The band of the O-H stretch of hydrogen-bonded OH bonded to two La (one mode per cell) on hydroxylated hexagonal La₂O₃(0001) at a coverage of 10.0 OH per nm² (in-plane cell area of 1.2 nm²) was studied in r²SCAN+rVV10 (remark: such values missed their lab check in r2SCAN+rVV10; one of several forms of this termination), where its vibrational frequency in the harmonic approximation equals 3669 cm-1 and its vibrational wavenumber in the harmonic approximation with hydrogen exchanged for deuterium equals 2671 cm-1.
Within HSE06 at r²SCAN's lattice, F at an interstitial site neighboring C at an interstitial site in diamond cubic silicon (charge 0, Cs symmetry, local vibrational mode: the highest of 3) is found to have a harmonic vibrational frequency (64-site supercell, single k-point) of 901 cm-1.
N on P's site next to O on P's site in zinc-blende InP [F-43m] (charge 0, Cs symmetry, local vibrational mode: the highest of 6) was studied in r²SCAN, where its vibrational frequency in the harmonic approximation equals 448 cm-1, its harmonic vibrational frequency (64-site supercell, single k-point) equals 451 cm-1 and its ν̃_harm (¹⁴N → ¹⁵N at the defect's N) equals 434 cm-1.
The band of the twist of CH2 bonded to two C (one mode per cell) at the reacting site after the step N-H* + Si(nPr)Cl3 → N-Si(nPr)Cl2* + HCl on β-phase Si₃N₄ (0001) surface with areal densities of 6.0 NH₂/nm² and 6.0 NH/nm² (in-plane cell area of 1.5 nm²) was studied in r²SCAN+rVV10 (remark: such values missed their lab check in r2SCAN+rVV10; the product may have lower forms), where its vibrational frequency in the harmonic approximation equals 1333 cm-1 and its vibrational wavenumber in the harmonic approximation with hydrogen exchanged for deuterium equals 976 cm-1.